alamosite (PbSiO3) by SCAN+rVV10 => formation energy per atom -2.4 eV/atom [observed: formation enthalpy -1146 kJ/mol (monoclinic)]
monoclinic Hg2InAlCl4 (Cm, no. 8) by PBEsol => formation energy per atom -1.0 eV/atom